Computed values

When W(CO)6 on fluorinated monoclinic HfO2(001) with F_br at 7.6 nm⁻² (coverage 0.95 per nm², intact) is calculated with r²SCAN+rVV10 (remark: one of several forms of this termination; the surface is metastable, as it has a lower form), the Bader net charge on the adsorbed molecule or its fragments is 0.04 e and the E_vac(after adsorption) − E_vac(before adsorption) is -0.89 eV. When flake-C10 adsorbed on Mo(321) (flake-C10: two fused rings of six bare carbon atoms) is calculated with rev-vdW-DF2, the net adsorbate charge (Bader partitioning of the electron density) is -4.07 e, the adsorption-induced work function change at a coverage of one adsorbate per 1.67 nm² is 0.11 eV and the top harmonic vibrational frequency of the adsorbed species is 1168 cm⁻¹. When HCOO adsorbed on Ru(0001) precovered with 0.6 cymene per nm² (1.59 nm² cell, cymene: p-cymene) is calculated with rev-vdW-DF2, the net adsorbate charge (Bader partitioning of the electron density) is -0.63 e, the adsorption-induced work function change is -0.13 eV and the top harmonic vibrational frequency of the adsorbed species is 2928 cm⁻¹. When Al-terminated θ-CuAl2(001) with adsorbed cyclo[CCH2CHCHCHCHCHCH] is calculated with rev-vdW-DF2, the net adsorbate charge (Bader partitioning of the electron density) is -2.62 e, the adsorption-induced work function change at a coverage of one adsorbate per 1.46 nm² is -0.01 eV and the top harmonic vibrational frequency of the adsorbed species is 3027 cm⁻¹. When InEt3 adsorbed on hydroxylated wurtzite ZnO(10-10), with 3.0 terminal OH, 3.0 bridging OH and 3.0 H2O per nm² (coverage 0.75 per nm², intact) is calculated with r²SCAN+rVV10, the Bader net charge on the adsorbed molecule or its fragments is -0.06 e and the E_vac(after adsorption) − E_vac(before adsorption) is 0.35 eV. When SiMe4 adsorbed on Si(100)-(2×1), with one F on each dimer atom (coverage 0.85 per nm², intact) is calculated with r²SCAN+rVV10, the Bader net charge on the adsorbed molecule or its fragments is 0.04 e and the E_vac(after adsorption) − E_vac(before adsorption) is -0.20 eV. We ran rev-vdW-DF2 on Ti(CH3CH(CH3)O)2(NH3) adsorbed on N/Ti-terminated TiN(100) and found that its net adsorbate charge (Bader partitioning of the electron density) is 0.03 e, its adsorption-induced work function change at a coverage of one adsorbate per 1.34 nm² is -0.82 eV and its top harmonic vibrational frequency of the adsorbed species is 3444 cm⁻¹. When dicobalt hexacarbonyl tert-butylacetylene adsorbed on dried amorphous SiO2, with strained, exposed Si and 1.4 free OH per nm² (coverage 0.69 per nm², intact) is calculated with r²SCAN+rVV10 (remark: one small patch, and a learned potential made the glass; the surface is metastable, as it has a lower form), the Bader net charge on the adsorbed molecule or its fragments is 0.00 e and the E_vac(after adsorption) − E_vac(before adsorption) is -0.50 eV. We ran r²SCAN+rVV10 on NMe3 adsorbed on bare Rh(111) (coverage 1.01 per nm², intact) and found that its Bader net charge on the adsorbed molecule or its fragments is 0.14 e and its work function change upon adsorption is -1.26 eV. When O3 adsorbed on the Ir(111)(2×2)-O surface with O in fcc hollows at 1/4 ML (coverage 0.98 per nm², intact) is calculated with r²SCAN+rVV10 (remark: at best metastable, as a reacted form is lower in r2SCAN+rVV10), the Bader net charge on the adsorbed molecule or its fragments is -0.78 e and the work function change upon adsorption is 0.17 eV. We ran r²SCAN+rVV10 on SiMe3Cl adsorbed on amorphous Al2O3 with 7.2 F per nm² (coverage 0.90 per nm², intact) (remark: one small patch, and a learned potential made the glass; the surface is metastable, as it has a lower form) and found that its Bader net charge on the adsorbed molecule or its fragments is 0.05 e and its E_vac(after adsorption) − E_vac(before adsorption) is -1.15 eV. When GeF4 on an otherwise clean Cu(111) surface (coverage 1.14 per nm², intact) is calculated with r²SCAN+rVV10 (remark: at best metastable, as a reacted form is lower in r2SCAN+rVV10), the Bader net charge on the adsorbed molecule or its fragments is -1.06 e and the work function change upon adsorption is 1.29 eV. When ClF3 adsorbed on 4H-SiC(0001), with one H on each top Si atom (coverage 1.02 per nm², intact) is calculated with r²SCAN+rVV10 (remark: at best metastable, as a reacted form is lower in r2SCAN+rVV10), the Bader net charge on the adsorbed molecule or its fragments is -0.10 e and the E_vac(after adsorption) − E_vac(before adsorption) is 0.44 eV. When the CH2CHC adsorbate on the Al/Sc-terminated Al3Sc(111) facet is calculated with rev-vdW-DF2, the net adsorbate charge (Bader partitioning of the electron density) is -2.13 e, the adsorption-induced work function change at a coverage of one adsorbate per 1.16 nm² is -0.15 eV and the top harmonic vibrational frequency of the adsorbed species is 3010 cm⁻¹. When adsorbed SiBrCH3 on Si-terminated Mo3Si(110) is calculated with rev-vdW-DF2 (remark: some starts fell apart, so it may be short-lived), the net adsorbate charge (Bader partitioning of the electron density) is -0.14 e, the adsorption-induced work function change at a coverage of one adsorbate per 1.35 nm² is -0.23 eV and the top harmonic vibrational frequency of the adsorbed species is 3038 cm⁻¹. When Al(Me-amd) adsorbed on Al-terminated RuAl(100) (Me-amd: N,N'-dimethylacetamidinate) is calculated with rev-vdW-DF2, the net adsorbate charge (Bader partitioning of the electron density) is -1.76 e, the adsorption-induced work function change at a coverage of one adsorbate per 1.07 nm² is -0.02 eV and the top harmonic vibrational frequency of the adsorbed species is 2990 cm⁻¹. We ran rev-vdW-DF2 on Ni(tmeda) adsorbed on Ni-terminated δ-Ni2Si(100) (axes b < a < c) (tmeda: tetramethylethylenediamine) and found that its net adsorbate charge (Bader partitioning of the electron density) is 0.17 e, its adsorption-induced work function change at a coverage of one adsorbate per 1.05 nm² is -1.71 eV and its top harmonic vibrational frequency of the adsorbed species is 3051 cm⁻¹. When Al(CH3CH(CH2)CH3) adsorbed on Al-terminated γ-TiAl(110) is calculated with rev-vdW-DF2, the net adsorbate charge (Bader partitioning of the electron density) is -0.13 e, the adsorption-induced work function change at a coverage of one adsorbate per 1.37 nm² is -0.22 eV and the top harmonic vibrational frequency of the adsorbed species is 3001 cm⁻¹. When atomic Cl adsorbed on fluorinated anatase TiO2(001), with 4.7 terminal F per nm² (coverage 0.78 per nm²) is calculated with r²SCAN+rVV10 (remark: distant slab atoms move, so it may depend on the cell's size; the real surface's reconstruction is left out), the Bader net charge on the adsorbed molecule or its fragments is -0.26 e, the E_vac(after adsorption) − E_vac(before adsorption) is -0.11 eV and the adsorbate spin magnetic moment from Hirshfeld partitioning (absolute value) is 0.49 Bohr magnetons. When Al(N(CH3)3) adsorbed on Al-terminated Al3Ta(110) is calculated with rev-vdW-DF2, the net adsorbate charge (Bader partitioning of the electron density) is 0.13 e, the adsorption-induced work function change at a coverage of one adsorbate per 1.4 nm² is -0.98 eV and the top harmonic vibrational frequency of the adsorbed species is 3028 cm⁻¹.